## monoclinic Zn4SiGe3O12 (Cm)
r2SCAN results
calculated band gap: 3.32 eV

## tetragonal Sc2PdCu(110) (P4/mmm), 4.6 Å film
r²SCAN+SOC results
work function: 3.41 eV

## orthorhombic TiFePd4 (Cmmm), neutral titanium monovacancy, 36-atom cell
r2SCAN results
remark: doubtful
mean outward shift of the defect site's first shell of neighbours: -0.045 Å
largest shift of a host atom: 0.094 Å

## La3Pd, (100)-oriented film, about 7 Å thick
r2SCAN results
density of states within about 0.2 eV of the Fermi level: 1.240 states/eV per atom

## orthorhombic InCrS3 (Cmc21)
rVV10 results
lowest optical phonon at the zone centre (negative if imaginary): 45.54 cm⁻¹

## monoclinic In6P4SbAs (Pm)
PET-OMat-S (machine-learned potential) results
longitudinal speed of sound in a polycrystal: 4.230 km/s
transverse speed of sound in a polycrystal: 2.371 km/s
elastic Debye temperature: 257.3 K

## tetragonal VGeO4 (I41md)
MGGAC results
magnetic moment: 0.17 μB per atom

## rhombohedral SrIn2SnO6(11-20) (R-3), 8.3 Å film
HSE06 results
electron affinity: 4.04 eV